Simulation summary

trigonal TiAgRbF6 (space group P312) | r²SCAN (remark: doubtful: two programs disagree under PBEsol) | c-axis lattice parameter 5.478 Å
SrLa2SnO6 (space group R3), at 4 GPa | r²SCAN (remark: doubtful: two programs disagree under PBEsol) | c-axis lattice parameter 14.60 Å
tetragonal GaPO4 (gallium phosphate) (space group I-4), +1.5% uniaxial strain parallel to [110] | HSE | c-axis lattice parameter 7.408 Å | ρ 2.922 g/cm3 | mean NN distance 1.575 Å | shortest Ga nearest-neighbour distance 1.819 Å | longest Ga–X distance (X = first-shell neighbor) 1.819 Å | average transverse strain -0.241 %; vs expt.: unstrained GaPO4 (α-quartz homeotype, P3121): density = 3.57 g/cm³ (single crystal, 298 K)
chalcopyrite CdSnAs2 (space group I-42d), -1.5% biaxial strain in the (100) plane | r²SCAN | c-axis lattice parameter 11.85 Å | ρ 5.650 g/cm3 | mean NN distance 2.622 Å | shortest As nearest-neighbour distance 2.612 Å | longest As–X distance (X = first-shell neighbor) 2.648 Å | out-of-plane strain ε⊥ for the (100) orientation 1.681 %; vs expt.: unstrained CdSnAs2 (chalcopyrite, I-42d): a = 6.093, c = 11.936 Å (300 K), density = 5.72 g/cm³
tetragonal GaZn2CuTe4 (space group I-42m), (100)-plane biaxial strain: -0.8% | HSE | c-axis lattice parameter 12.06 Å | ρ 5.716 g/cm3 | mean NN distance 2.616 Å | shortest Ga nearest-neighbour distance 2.636 Å | longest Ga–X distance (X = first-shell neighbor) 2.636 Å | out-of-plane strain ε⊥ for the (100) orientation 0.843 %
Y3ScO6 (space group R-3), +2% uniaxial strain along [11-20] | r²SCAN | c-axis lattice parameter 10.85 Å | ρ 4.766 g/cm3 | mean NN distance 2.153 Å | shortest Sc nearest-neighbour distance 2.101 Å | longest Sc–X distance (X = first-shell neighbor) 2.163 Å | average transverse strain -0.633 %
tetragonal Fe2LaGe2 (space group I4/mmm), +1.6% uniaxial strain parallel to [100] | r²SCAN | c-axis lattice parameter 10.05 Å | ρ 7.611 g/cm3 | mean NN distance 2.502 Å | shortest Fe nearest-neighbour distance 2.321 Å | longest Fe–X distance (X = first-shell neighbor) 2.338 Å | average transverse strain -0.492 %; vs expt.: unstrained Fe2LaGe2 (CeAl2Ga2 type, I4/mmm): a = 4.11, c = 10.581 Å
tetragonal ZnPdLa2As2O2 (space group P-4m2), -0.8% uniaxial strain parallel to [100] | r²SCAN | c-axis lattice parameter 8.977 Å | ρ 6.984 g/cm3 | mean NN distance 2.457 Å | shortest As nearest-neighbour distance 2.536 Å | longest As–X distance (X = first-shell neighbor) 2.543 Å